Calculated properties

Formula; Case; Theory; Remark; Total EI cross section (10 eV) [Å²]; Total EI cross section (12 eV) [Å²]; Total EI cross section (15 eV) [Å²]; Total EI cross section (20 eV) [Å²]; Total EI cross section (30 eV) [Å²]; Total EI cross section (50 eV) [Å²]
gaseous P(SiH3); name: (silyl)phosphorus; binary-encounter-Bethe (BEB) theory on G0W0 levels//ωB97X-D3(BJ); not checked against measurements; 0.0314; 0.676; 2.10; 4.38; 7.22; 8.72
gaseous AlMe2(hmds); name: (bis(trimethylsilyl)amido)dimethylaluminium; binary-encounter-Bethe (BEB) theory on Hartree-Fock orbitals with an ωB97M-V threshold; not checked against measurements; 0.282; 0.934; 3.55; 11.7; 23.0; 32.1
gaseous AlMe3(thf); name: trimethyl(tetrahydrofuran)aluminium; binary-encounter-Bethe (BEB) theory on G0W0 levels//ωB97X-D3(BJ); not checked against measurements; 0.303; 1.09; 3.89; 9.65; 18.1; 24.7
gaseous MoCl5; name: molybdenum pentachloride; binary-encounter-Bethe (BEB) theory on G0W0 levels//ωB97X-D3(BJ); not checked against measurements; 0.0231; 0.440; 3.08; 8.64; 15.7; 21.0